Computed values

In-Ga-Zn oxide (amorphous, 1:4:1 metal atomic ratio), Zn atom (bonded to 4 O at 1.85 to 2.10 Å), non-defective cell, melt-quench realization 3 | r2SCAN (remark: such values missed their lab check; a learned potential made the glass) | quadrupole coupling C_Q of ⁶⁷Zn -34.1 MHz | field-gradient asymmetry η 0.60
surface-bound NH2 on the mixed Si/Ti-terminated (0001) plane of Ti5Si3, 1.44 nm² surface supercell | r²SCAN+rVV10//rev-vdW-DF2 (remark: not checked against measurements; the surface itself rearranges; at best metastable in rev-vdW-DF2; run without spin, with rev-vdW-DF2's change with spin added; the program warned about an electronic state) | mean formation energy per adsorbate (13.9 per nm², against NH3(g) and H2(g)) -0.33 eV
aqueous species Fe(C2H7O7P2)(H2O)5⁺, octahedral, quintet, ligand bound by 1 phosphoryl O, protonated at alcohol O and phosphoryl O ×3; ligand, in any protonation state: 1-hydroxyethane-1,1-diphosphonate | ωB97M-V/SMD//B3LYP-D4 with no outer waters | HOMO energy -8.704 eV | LUMO energy (may be a diffuse state) 0.440 eV | continuum solvation energy -379.8 kJ/mol | dipole moment (about the center of mass) 15.88 D
gas-phase dissociative ionization e⁻ + NbO(OH)(OiPr)2 → NbO(OH)(OiPr)⁺ + OiPr + 2 e⁻ | ωB97M-V//ωB97X-D3(BJ) (remark: not checked against measurements) | thermochemical threshold energy at 0 K 11.93 eV
initially bare Al(110), then modified (added O: 4.4 per nm²), recoil ejection of AlO from the surface, kick along the outward normal to the group AlO as a whole with ligands that it shared with its neighbours, which has 1 Al-Al, 3 Al-O and 1 O-Al bonds to the surface and whose Al lies 0.94 Å below the highest atom, 0.90 nm² cell at 0 K, one trajectory after a recoil of 11.85 eV, the departing fragment being the kicked atoms with any ligands that hung on them, less any that have broken away | r²SCAN molecular dynamics | rise of the departing fragment (at 108.25 fs) 3.51 Å | rise of the departing fragment (at 178.38 fs) 4.00 Å | rise of the departing fragment (at 206.05 fs) 4.54 Å | rise of the departing fragment (at 235.59 fs) 5.04 Å | rise of the departing fragment (at 259.22 fs) 5.52 Å
In-Ga-Zn oxide (amorphous, 2:1:3 metal atomic ratio), O atom (bonded to 3 In and 1 Zn; to 3 In and 2 Zn without the defect; 2.33 Å from the defect) at an O vacancy (charge +2; the missing O was bonded to 3 In and 1 Ga; nearest metals In at 2.2 Å, In at 2.3 Å, In at 2.5 Å, Ga at 2.6 Å and Ga at 3.1 Å) | r2SCAN (remark: such values missed their lab check; a learned potential made the glass; the sign means little, as η is near 1) | quadrupole coupling C_Q of ¹⁷O -2.24 MHz | field-gradient asymmetry η 0.95
Si3Ge (space group P-4m2) in which Te replaces 1.04% of the Si atoms (3.8×10²⁰ cm⁻³), ordered (non-random) alloy, ordered array of neutral dopants, site adjacent to 2 Si and 2 Ge atoms, undoped-host r2SCAN cell, site point group C2v, SOC off | TASK on r²SCAN geometries (remark: not checked against measurements; another form is close in energy, and other methods may prefer it) | dopant scattering potential for electrons (rms matrix element times cell volume, between states 0.57 Å⁻¹ apart and 0.21 eV from the band edge) 21 eV Å³
HfSSe-on-SnS2 bilayer, AbC AbC stacked, with the HfSSe layer ordered Se-Hf-S upward, registry given bottom first, anions in caps, strained to a shared lattice constant a | rev-vdW-DF2 with spin-orbit coupling (remark: not checked against measurements) | valence band maximum relative to the vacuum above (at Γ) -5.789 eV | share of the valence band maximum on layer 1 from the bottom 0.00 % | share of the valence band maximum on layer 2 from the bottom 100 % | conduction band minimum relative to the vacuum above (at M) -5.408 eV | share of the conduction band minimum on layer 1 from the bottom 66 % | share of the conduction band minimum on layer 2 from the bottom 34 %
a bilayer of PtSSe (Se-Pt-S from the bottom) on PtS2 sliding from AbC AcB to AbC BaC stacking, sites lettered from the bottom, anions in capitals, strained to a common lattice | rev-vdW-DF2 (remark: not checked against measurements; sensitive to the choice of valence shells) | interlayer binding energy (in AbC AcB stacking) 21.40 meV/Å² | sliding barrier (out of AbC AcB stacking) 32.48 meV per unit cell | sliding barrier per area (out of AbC AcB stacking) 2.918 meV/Å² | sliding barrier (out of AbC BaC stacking) 18.21 meV per unit cell | peak interlayer shear stress (out of AbC AcB stacking) 670 MPa
beta-Si3N4 (P63/m), Mg on Si's site next to Si on N's site, on the N site with 3 Si neighbours at a mean 1.73 Å, net spin 1 μB at charge 0 and 0 μB at charge -1, in a metastable form at charge -1 | r2SCAN (remark: such values missed their lab check) | relaxation energy (charge 0, from the geometry of charge -1) 0.85 eV | Huang Rhys factor (charge 0, from the geometry of charge -1) 17 | effective phonon energy (charge 0, along the 0/-1 configuration coordinate) 41 meV | relaxation energy (charge -1, from the geometry of charge 0) 0.83 eV | Huang Rhys factor (charge -1, from the geometry of charge 0) 16 | effective phonon energy (charge -1, along the 0/-1 configuration coordinate) 42 meV
reaction 6 Al(CH3)3(g) + 1/2 [ScBr3]2(g) → Al3Sc(s) + 3 AlBr(g) + 18 CH3(g) | CCSD(T) with measured sublimation enthalpies and rev-vdW-DF2's formation energy of the solid | reaction enthalpy at 298 K 35.28 eV
reaction Si(C(CH3)3)(OH)2-OSiH3 + HF + H3O⁺ in water that cleaves the Si-O bond (cluster model of low-k film or silane monolayer), associative reaction path, 1 M etchant as a preformed complex, 3 added explicit waters | ωB97M-V/SMD//B3LYP-D4 (remark: this method missed its lab check; the change with temperature is unreliable) | Gibbs energy barrier at 80 °C (largest rise from the reactants or any minimum reached first) 87.1 kJ/mol | log10 of the Eyring rate per bond in s⁻¹ (80 °C, 1 mol/L of preassociated etchant) 0.0
m-HfO2(-111) surface with mixed hydroxylation, 2.3 bridging and 2.3 terminal OH per nm², reaction O-Ta(NMe2)4* + H2O → O-Ta(NMe2)3(OH)* + HNMe2 (co-reactant's ligand exchange; following O-H* + Ta(NMe2)5 → O-Ta(NMe2)4* + HNMe2; the grafted Ta is bonded to one O and one OH of the surface), surface cell area 1.31 nm² | ωB97M-V//r²SCAN+rVV10 (remark: not checked against measurements; includes a rearrangement after desorption) | desorption energy of the gaseous product -0.70 eV
rutile GeO2:Ta (P42/mnm) with Ta_Ge on 6.25% of Ge sites, 2.2×10²¹ cm⁻³, without spin-orbit coupling, periodic arrangement of neutral dopant atoms, undoped bulk r2SCAN cell dimensions | r2SCAN (remark: not checked against measurements; dopant states pin the Fermi level, so the carrier count is an estimate) | shift of the valence band edge on doping (aligned at the host's cores) -0.049 eV | spectral weight kept by the valence band edge 99 % | share of the valence band edge on Ta 0.1 % | spin splitting of the valence band edge (minority minus majority) 0.000 eV | shift of the conduction band edge on doping (aligned at the host's cores) 0.258 eV | spectral weight kept by the conduction band edge 87 %
zinc-blende GaP (F-43m), Ir on Ga's site, net spin 1 μB at charge +1 and 0 μB at charge 0 | DD-r²SCAN (remark: the spin is unsure; a lower electronic state was found; such values missed their lab check) | vertical emission energy if radiative (electron capture at charge +1) 1.39 eV | vertical photoionization energy (electron release from charge 0) 1.88 eV | vertical emission energy if radiative (hole capture at charge 0) 0.47 eV | vertical photoionization energy (hole release from charge +1) 0.96 eV
the aqueous cleavage of the Si-N bond of SiF3-N(CH3)SiH3 (a cluster model of SiCN) by water, 3 further explicit waters, in pure water, associative path | LC-ωPBE-D3(BJ)/SMD//B3LYP-D4 (remark: this method missed its lab check; the change with temperature is unreliable; ωB97M-V's Si-N barriers are far below those from measured etch rates) | log10 of the Eyring rate per bond in s⁻¹ (80 °C, in pure water) 5.5 | log10 of the Eyring rate per bond in s⁻¹ (160 °C, in pure water) 5.4
gas-phase oxidative addition of HF to Rh(CH2CHCH2)(CO) to form RhH(CH2CHCH2)F(CO) | CCSD(T)//ωB97X-D3(BJ) (remark: the same calculation in ωB97M-V missed its lab check on transition metals' reaction enthalpies) | reaction enthalpy at 298 K -10.8 kJ/mol
cleavage of the Ge–O bond by HCl in water for the Ge(OH)-OGeOH cluster model of GeO, associative reaction path, 1 M etchant as a preformed complex, 3 added explicit waters | ωB97M-V/SMD//B3LYP-D4 (remark: this method missed its lab check; the change with temperature is unreliable) | Gibbs energy barrier at 80 °C (largest rise from the reactants or any minimum reached first) 22.8 kJ/mol | log10 of the Eyring rate per bond in s⁻¹ (80 °C, 1 mol/L of preassociated etchant) 9.5
isolated H adatom on clean, distorted cubic TaN(100) | rev-vdW-DF2 (remark: a soft, vacancy-free slab, unlike the real crystal) | distance to the nearest Ta atom (at its lowest site) 1.79 Å | height above the clean surface's outermost atom (at its lowest site) 1.45 Å | Bader charge (at its lowest site) -0.45 e | magnitude of its Hirshfeld spin moment (at its lowest site) 0.00 μB
gas-phase reaction Ta(CH3)Cl2I2 + HI → TaCl2I3 + CH4 | transition-state theory with Eckart tunneling on ωB97M-V//ωB97X-D3(BJ) (remark: this method missed its lab check on rates) | log10 of the reaction probability per collision (100 °C, high-pressure limit) -11.1 | log10 of the reaction probability per collision (200 °C, high-pressure limit) -9.8 | log10 of the reaction probability per collision (300 °C, high-pressure limit) -9.0 | log10 of the reaction probability per collision (400 °C, high-pressure limit) -8.4
CH2C(CH2)NH2(ads) → CH2C(CH2)NH(ads) + H(ads) on Al/Cu-terminated η2-CuAl(001) in the b < c < a axis setting | harmonic transition-state theory on rev-vdW-DF2 (remark: this method missed its lab check on barriers) | log10 of the forward rate constant in s⁻¹ (200 °C) 2.9 | log10 of the forward rate constant in s⁻¹ (300 °C) 4.6 | log10 of the forward rate constant in s⁻¹ (400 °C) 5.8 | log10 of the backward rate constant in s⁻¹ (300 °C, per site at unit coverages) 0.6
HfZrO4 (Pc, no. 7), nitrogen interstitial, spin magnetic moments of 1 and 0 μB in charge states +2 and +1, respectively, metastable in charge state +1 | HISS + one-dimensional multiphonon theory with HSE06 coupling (remark: from an extrapolated curve; other routes probably dominate; such values missed their lab check badly, and real capture can be far faster) | direct multiphonon capture cross-section at 300 K (electron capture at charge +2) 9.1e-23 cm²
Ga3AlP4 (P-43m, no. 215), substitutional nickel on the gallium site, ordered alloy | HSE06 | distance from the Ni atom to its nearest neighbour, P (charge 0) 2.28 Å | displacement of the Ni atom from the lattice site (charge 0) 0.01 Å | distance from the Ni atom to its nearest neighbour, P (charge -1) 2.31 Å | displacement of the Ni atom from the lattice site (charge -1) 0.13 Å | distance from the Ni atom to its nearest neighbour, P (charge -2) 2.28 Å | displacement of the Ni atom from the lattice site (charge -2) 0.07 Å
the reaction HCHO* → HCO* + H* on Ru(0001) precovered with 2.9 CH2CHCH2 per nm², 1.02 nm² cell | r²SCAN+rVV10//rev-vdW-DF2 (remark: not checked against measurements; an adsorbed state may be short-lived) | reaction energy (each species adsorbed separately) -0.41 eV
NbC (Fm-3m, no. 225), vacancy-mediated migration of potassium, on the Nb sublattice, in a pair with one Nb vacancy | r2SCAN (remark: this method missed its lab check; may not be converged with the cell's size; an upper bound) | activation energy of diffusion at a fixed vacancy concentration 3.91 eV
bare Rh(111) slab, Si atom (in C3H9Si; bonded to 3 C, and to Rh of the surface) of the adsorbed product of the step SiMe3(NMe2) → SiMe3* + NMe2*, 1.01 nm⁻² coverage | r²SCAN ΔSCF on r²SCAN+rVV10 geometries (remark: its lab check passed, but had no case like this; the product may have lower forms) | core-level Si 2p3/2 binding energy (from the Fermi level, calibrated to one measured line) 99.05 eV
ZnInGaO4 (R3m), Er on Zn's site, ordered model, charge +1, no free-carrier scattering, 1e20 defects/cm³ | PBEsol (partly with r²SCAN force constants) + T-matrix and Boltzmann transport (remark: the same calculation in r2SCAN missed its lab check on dopants that give free carriers; the defect's scattering is probably a little low; the real, disordered material conducts heat much less well) | lattice thermal conductivity at 300 K (along c) 13.0 W/(m K)
transition state of the gas-phase abstraction Sb(N(CH3)2)3 + NH2 → Sb(CH3NCH2)(N(CH3)2)2 + NH3, doublet reaction channel | ωB97X-D3(BJ) | magnitude of the imaginary frequency 866 cm-1 | total Hirshfeld charge on the first reactant's atoms 0.10 e | net spin population on the first reactant's atoms 0.39
lanthanum-doped tetragonal ZrO2 (space group P42/nmc) with La on 6.25% of its cation sites and compensating vacancies on 1.56% of its O sites, polar-phase (111) in-plane lattice, ε∥ = -3%, this phase in its lowest-energy epitaxial orientation, single quasirandom Zr30La2O63 supercell | PBEsol (remark: not checked against measurements; the tetragonal cell is distorted, and is tetragonal only on average) | calculated band gap (counting any defect levels) 3.85 eV
O-vacancy defect near the interface of an amorphous La2O3 film on amorphous SiO2, 6.1 Å deep in the a-La2O3 layer measured from interface 1, bonded to 4 La | HSE06 (remark: one site in one model; shallow levels aren't counted; a nearby site is lower; a lower state of another sort isn't counted; includes a wider rearrangement of the stack; a lower structure may be missing) | stable charge with the Fermi level at the VBM of amorphous La2O3 2 e | stable charge with the Fermi level at the CBM of amorphous La2O3 -1 e
the first transition state in the aqueous cleavage of the Hf-N bond of HfF3-NHHf(OH)3 (a cluster model of the oxidised surface of a nitride of Hf) by H2O2 (keeping its O-O bond), 3 further explicit waters, etchant at 1 mol/L, a path on which the metal first binds the new group; at this point: Hf-O forms | B3LYP-D4/C-PCM | Hf-N distance (bond to the leaving group) 2.217 Å | magnitude of the imaginary frequency 74 cm-1 | Hf-O distance (forming bond) 3.095 Å | angle between the forming bond and the bond to the leaving group 70 degrees
Re4/Ta(110), lowest-energy non-flat-lying structure | r²SCAN+rVV10 | shortest Re-Re distance within the cluster 2.36 Å | shortest distance to a surface Ta atom 2.47 Å | net Bader charge on the cluster -2.11 e | net Hirshfeld spin moment on the cluster 0.9 μB | adhesion energy against the free cluster frozen in this shape (positive if bound) 16.78 eV